gas-phase dissociative ionization e⁻ + MoCl2(OEt) → MoCl2 + OEt⁺ (rearranged) + 2 e⁻ / ωB97M-V//ωB97X-D3(BJ) (remark: not checked against measurements) / thermochemical threshold energy at 0 K: 10.09 eV